GaBa2GeP [P21/m] by r²SCAN -> calculated band gap 0.17 eV
HgGd2O4 [C2/m] by HSE -> calculated band gap 3.71 eV
PdLu2O4 [P21/c] by r²SCAN -> calculated band gap 1.80 eV
PtMg2Y [Cmcm] by r²SCAN -> calculated band gap 0.00 eV